First-principles data

Within MACE-MPA-0 (machine-learned potential), rhombohedral Co$_2$AgCu$_2$ (R-3m, No. 166) is found to have an E$_f$ of 0.18 eV/atom.
orthorhombic Ca$_2$TiSnO$_6$ (Pmm2, No. 25) was studied in PBEsol (remark: doubtful: it includes the strain energy of another functional's geometry), where its E$_f$ equals -2.67 eV/atom.
trigonal TiSi$_3$C$_3$Sn (P3m1, No. 156) was studied in SevenNet-l3i5 (machine-learned potential), where its E$_f$ equals 0.35 eV/atom.
orthorhombic Sn$_4$C$_3$Ge (Amm2, No. 38) was studied in PBE+D3(BJ), where its E$_f$ equals 0.86 eV/atom.